1. interstitial O close to the a-Al2O3/(-201)-oriented β-Ga2O3 interface, 4.2 Å into the β-Ga2O3 from interface 1, bonded to 2 O at charge +2, bonded to 3 Ga at charge -2: DFT-r2SCAN (remark: one site in one model; not converged with the cell's size; the same calculation in HSE06 missed its lab check) (0/-2) defect level above EV of β-Ga2O3 2.15 eV
2. an O vacancy near the interface of amorphous SiO2 on β-Ga2O3(-201), 1.0 Å into the β-Ga2O3 from interface 1, at a site bonded to 3 Ga: HISS (remark: one site in one model; the same calculation in HSE06 missed its lab check) (+2/0) defect level above EV of β-Ga2O3 3.13 eV